DFT results

amorphous SiO2 with 4.1 OH per nm², reaction O-[C3H9Si]* + Ru(EtCp)2 → O-Ru(EtCp)* + [C3H9Si]EtCp (Ru(EtCp)2 = bis(ethylcyclopentadienyl)ruthenium) at a full inhibitor layer of (diethylamino)trimethylsilane (bound by SiMe3(NEt2) + H* → SiC3H9* + C4H11N; 2.8 per nm²), less one molecule per cell,, 1.45 nm² cell, gas at 10 Pa
functional: transition-state theory on rev-vdW-DF2//r²SCAN+rVV10
remark: not checked against measurements; a higher saddle may lie on the way; from a constrained structure, not a true saddle; one patch of a glass that a learned potential made; the slab has a lower form; with estimated vibrations
log10 of the net turnover frequency in s⁻¹ at 150 °C, neglecting competing reactions: -43.0
log10 of the net turnover frequency in s⁻¹ at 250 °C, neglecting competing reactions: -35.4
log10 of the net turnover frequency in s⁻¹ at 350 °C, neglecting competing reactions: -30.2